At the DFT (r2SCAN) level, Ni₉Si₄B₂ [#121] shows a mean Bader basin volume (Ni) of 10.4 Å³, a mean Bader basin volume (Si) of 11.0 Å³ and a mean Bader basin volume (B) of 7.0 Å³. According to DFT (r2SCAN), Ba₂PtCuZn₆ [#166] has a mean Bader basin volume (Ba) of 28.3 Å³, a mean Bader basin volume (Pt) of 26.9 Å³, a mean Bader basin volume (Cu) of 19.7 Å³ and a mean Bader basin volume (Zn) of 19.2 Å³.